With HSE06 on r²SCAN+rVV10 geometries, we obtain for the AbbA BccB stacking configuration of a parallel GaSe bilayer (strain: -4% biaxial, stacking order: bottom → top, anions: uppercase) (remark: not checked against measurements) a mean electrostatic potential at the upper layer's atoms minus the lower's of -14.0 mV.